aqueous equilibrium [Zr(C2H3O2)(OH)(H2O)5]²⁺ + H2O ⇌ [Zr(C2H3O2)(OH)2(H2O)5]⁺ + H⁺, ligand, in any protonation state: acetate / PBE0-D3(BJ)/SMD//B3LYP-D4 with no outer waters and a literature proton hydration energy (remark: the same calculation in ωB97M-V/SMD missed its lab check; the method's mean absolute error on like measurements is 4.1 log units) / pK_a at 25 °C 4.1
aqueous conversion of Bi(C2H5O7P2)(H2O)4 and H2O into the Bi(C2H5O7P2)(OH)(H2O)4⁻ anion and H⁺, ligand, in any protonation state: 1-hydroxyethane-1,1-diphosphonate / ωB97M-V/SMD//B3LYP-D4 with 12 explicit outer waters (remark: this method missed its lab check; the method's mean absolute error on like measurements is 1.6 log units) / pK_a at 25 °C 4.6 / standard-state reaction Gibbs free energy (25 °C) 26.1 kJ mol⁻¹
dissociation of aqueous [WO2(C2H4O2)2(OH)2] into H⁺ and [WO2(C2H3O2)2(OH)(H2O)]⁻, ligand, in any protonation state: acetate / r2SCAN-D4/SMD//B3LYP-D4 with 12 explicit outer waters (remark: the same calculation in ωB97M-V/SMD missed its lab check; the method's mean absolute error on like measurements is 2.6 log units) / pK_a at 25 °C -1.2
dissociation of aqueous [WOCl(OH)2(H2O)2] into H⁺ and [WOCl(OH)3(H2O)]⁻ / r2SCAN-D4/SMD//B3LYP-D4 with 12 explicit outer waters (remark: the same calculation in ωB97M-V/SMD missed its lab check; the method's mean absolute error on like measurements is 2.6 log units) / pK_a at 25 °C 2.6
aqueous conversion of B(C2H4NO2)(OH)2 and H2O into the B(C2H4NO2)(OH)3⁻ anion and H⁺, ligand, in any protonation state: glycinate / ωB97M-V/C-PCM//B3LYP-D4 with no outer waters and a literature proton hydration energy (remark: the same calculation in ωB97M-V/SMD missed its lab check) / pK_a at 25 °C 12.9
reaction [Fe(C10H12N2O8)(H2O)]⁻(aq) ⇌ [Fe(C10H12N2O8)(OH)]²⁻(aq) + H⁺(aq), ligand, in any protonation state: ethylenediaminetetraacetate / PBE0-D3(BJ)/SMD//B3LYP-D4 with no outer waters and a literature proton hydration energy (remark: the same calculation in ωB97M-V/SMD missed its lab check; the method's mean absolute error on like measurements is 4.1 log units) / pK_a at 25 °C 14.2
proton dissociation step [Ce(H3SiO4)(H2O)7]^3+ <=> [Ce(H3SiO4)(OH)(H2O)6]^2+ + H^+ in water, ligand, in any protonation state: silicate / ωB97M-V/C-PCM//B3LYP-D4 with no outer waters and a literature proton hydration energy (remark: the same calculation in ωB97M-V/SMD missed its lab check) / pK_a at 25 °C -12.4
aqueous conversion of In(C10H13N2O8)(H2O) and H2O into the In(C10H12N2O8)(H2O)2⁻ anion and H⁺, ligand, in any protonation state: ethylenediaminetetraacetate / PBE0-D3(BJ)/SMD//B3LYP-D4 with no outer waters and a literature proton hydration energy (remark: the same calculation in ωB97M-V/SMD missed its lab check; the method's mean absolute error on like measurements is 4.1 log units) / pK_a at 25 °C 4.8
dissociation of [Mn(C2H4NO2)(H2O)4]⁺ into [Mn(C2H4NO2)(OH)(H2O)3] and H⁺ in aqueous solution, ligand, in any protonation state: glycinate / PBE0-D3(BJ)/SMD//B3LYP-D4 with 12 explicit outer waters (remark: the same calculation in ωB97M-V/SMD missed its lab check; the method's mean absolute error on like measurements is 2.2 log units) / pK_a at 25 °C 8.0
dissociation of aqueous [Pd(SO4)(H2O)3] into H⁺ and [Pd(SO4)(OH)(H2O)2]⁻, ligand, in any protonation state: sulfate / ωB97M-V/SMD//B3LYP-D4 with no outer waters and a literature proton hydration energy (remark: this method missed its lab check; the method's mean absolute error on like measurements is 4.1 log units) / pK_a at 25 °C 2.2 / standard-state reaction Gibbs free energy (25 °C) 12.7 kJ mol⁻¹
the aqueous equilibrium [Co(CH2N5)2(H2O)4] ⇌ [Co(CH2N5)2(OH)(H2O)]⁻ + 2 H2O + H⁺, ligand, in any protonation state: 5-aminotetrazolate / PBE0-D3(BJ)/SMD//B3LYP-D4 with 12 explicit outer waters (remark: the same calculation in ωB97M-V/SMD missed its lab check; the method's mean absolute error on like measurements is 2.2 log units) / pK_a at 25 °C 5.8
[Sr(NO3)(H2O)8]⁺ = [Sr(NO3)(OH)(H2O)6] + H2O + H⁺ (aqueous), ligand, in any protonation state: nitrate / r2SCAN-D4/SMD//B3LYP-D4 with no outer waters and a literature proton hydration energy (remark: the same calculation in ωB97M-V/SMD missed its lab check; the method's mean absolute error on like measurements is 4.0 log units) / pK_a at 25 °C 17.4
proton dissociation step [Ce(HSO4)(H2O)7]^3+ <=> [Ce(SO4)(H2O)7]^2+ + H^+ in water, ligand, in any protonation state: sulfate / ωB97M-V/SMD//B3LYP-D4 with 12 explicit outer waters (remark: this method missed its lab check; the method's mean absolute error on like measurements is 1.6 log units) / pK_a at 25 °C -7.2 / standard-state reaction Gibbs free energy (25 °C) -41.0 kJ mol⁻¹
dissociation of [ScF2(H2O)4]⁺ into [ScF2(OH)(H2O)3] and H⁺ in aqueous solution / ωB97M-V/SMD//B3LYP-D4 with 12 explicit outer waters (remark: this method missed its lab check; the method's mean absolute error on like measurements is 1.6 log units) / pK_a at 25 °C 11.0 / standard-state reaction Gibbs free energy (25 °C) 62.8 kJ mol⁻¹
the aqueous equilibrium [TeO(H3SiO4)(OH)4]⁻ ⇌ [TeO2(H3SiO4)(OH)3]²⁻ + H⁺, ligand, in any protonation state: silicate / ωB97M-V/SMD//B3LYP-D4 with no outer waters and a literature proton hydration energy (remark: this method missed its lab check; the method's mean absolute error on like measurements is 4.1 log units) / pK_a at 25 °C 13.4 / standard-state reaction Gibbs free energy (25 °C) 76.7 kJ mol⁻¹
deprotonation of [Pd(C2H7NO)(H2O)2]²⁺ in water to give [Pd(C2H6NO)(H2O)2]⁺ and H⁺, ligand, in any protonation state: ethanolamine / DLPNO-CCSD(T)/CBS//B3LYP-D4 plus ωB97M-V/SMD solvation with no outer waters and a literature proton hydration energy (remark: the same calculation in ωB97M-V/SMD missed its lab check; the method's mean absolute error on like measurements is 4.4 log units) / pK_a at 25 °C -0.3
aqueous equilibrium [Au(C2H8NO)(OH)(H2O)2]³⁺ ⇌ [Au(C2H6NO)(H2O)2]²⁺ + H2O + H⁺, ligand, in any protonation state: ethanolamine / LC-ωPBE-D3(BJ)/SMD//B3LYP-D4 with no outer waters and a literature proton hydration energy (remark: the same calculation in ωB97M-V/SMD missed its lab check; the method's mean absolute error on like measurements is 4.1 log units; a structure keeps a stray imaginary mode) / pK_a at 25 °C -11.9
aqueous equilibrium [Ba(C2H5O7P2)(H2O)6]⁻ ⇌ [Ba(C2H4O7P2)(H2O)4]²⁻ + 2 H2O + H⁺, ligand, in any protonation state: 1-hydroxyethane-1,1-diphosphonate / LC-ωPBE-D3(BJ)/SMD//B3LYP-D4 with no outer waters and a literature proton hydration energy (remark: the same calculation in ωB97M-V/SMD missed its lab check; the method's mean absolute error on like measurements is 4.1 log units) / pK_a at 25 °C 13.2
[Cd(C6H5O2)(H2O)4]⁺ = [Cd(C6H4O2)(H2O)3] + H2O + H⁺ (aqueous), ligand, in any protonation state: catecholate / ωB97M-V/SMD//B3LYP-D4 with 12 explicit outer waters plus a DLPNO-CCSD(T) correction found without them (remark: the same calculation in ωB97M-V/SMD missed its lab check; the method's mean absolute error on like measurements is 1.9 log units) / pK_a at 25 °C 6.6
proton dissociation step [Bi(NH2OH)(H2O)7]^3+ <=> [Bi(NH2OH)(OH)(H2O)6]^2+ + H^+ in water, ligand, in any protonation state: hydroxylamine / r2SCAN-D4/SMD//B3LYP-D4 with no outer waters and a literature proton hydration energy (remark: the same calculation in ωB97M-V/SMD missed its lab check; the method's mean absolute error on like measurements is 4.0 log units) / pK_a at 25 °C 1.3
the aqueous equilibrium [Hf(C2H5NO2)(OH)2(H2O)3]²⁺ ⇌ [Hf(C2H4NO2)(OH)2(H2O)3]⁺ + H⁺, ligand, in any protonation state: glycinate / LC-ωPBE-D3(BJ)/SMD//B3LYP-D4 with no outer waters and a literature proton hydration energy (remark: the same calculation in ωB97M-V/SMD missed its lab check; the method's mean absolute error on like measurements is 4.1 log units) / pK_a at 25 °C 1.7
reaction [Te(HPO4)(OH)5]⁻(aq) ⇌ [Te(PO4)(OH)5]²⁻(aq) + H⁺(aq), ligand, in any protonation state: phosphate / LC-ωPBE-D3(BJ)/SMD//B3LYP-D4 with no outer waters and a literature proton hydration energy (remark: the same calculation in ωB97M-V/SMD missed its lab check; the method's mean absolute error on like measurements is 4.1 log units) / pK_a at 25 °C 8.9
dissociation of aqueous [Pt(SO4)(H2O)3] into H⁺ and [Pt(SO4)(OH)(H2O)2]⁻, ligand, in any protonation state: sulfate / ωB97M-V/SMD//B3LYP-D4 with 12 explicit outer waters plus a DLPNO-CCSD(T) correction found without them (remark: the same calculation in ωB97M-V/SMD missed its lab check; the method's mean absolute error on like measurements is 1.9 log units) / pK_a at 25 °C 5.2
the aqueous equilibrium [CeF3(H2O)5]⁺ ⇌ [CeF3(OH)(H2O)3] + H2O + H⁺ / PBE0-D3(BJ)/SMD//B3LYP-D4 with 12 explicit outer waters (remark: the same calculation in ωB97M-V/SMD missed its lab check; the method's mean absolute error on like measurements is 2.2 log units) / pK_a at 25 °C 0.6